Computed values

At the r²SCAN level, MgZn3S2Te2 in R3m (remark: without LO-TO splitting) shows an ω$_{max}$(Γ) of 331 cm⁻¹.
At the TM level, beta-Be$_{3}$N$_{2}$ (-1.2% biaxial strain in the (0001) plane) shows a strain-induced change in total energy of 3.879 meV per atom and an average of the two in-plane principal stresses (tension taken as positive) of -7.523 GPa.